r²SCAN run on ScRu2Sn (Fm-3m) finished: formation enthalpy = -0.5 eV per atom
Boltzmann equation in PET-MAD, on a structure that the potential relaxed and DFT didn't run on Cs3AuPb4 (Pmmn), temperature: 300 finished: mean phonon thermal conductivity κph at 300 K from the Peierls-Boltzmann equation with a learned interatomic potential = 0.38 W m-1 K-1, lattice contribution to the thermal conductivity at 300 K, maximum over all directions (Boltzmann transport, machine-learnt potential) = 0.52 W m-1 K-1, lowest directional lattice thermal conductivity at 300 K from the Boltzmann transport equation with a machine-learning interatomic potential = 0.31 W m-1 K-1, ratio of κL along the most conductive direction to that along the least conductive at 300 K (Boltzmann transport, ML interatomic potential) = 1.69, isotopically pure mean κL at 300 K (MLIP, BTE) = 0.38 W m-1 K-1, avg. phonon linewidth/frequency (300 K, BTE, ML potential) = 5.3 %
r²SCAN run on NaLiWO4 (Cmcm) finished: D_calc = 4.89 g/cm3, formation energy ΔEcp relative to the most competing phases = 39 meV per atom, atomisation energy per atom = 5.48 eV per atom
r²SCAN run on SnIF (Ama2) finished: mean atomic volume = 30 Å^3/atom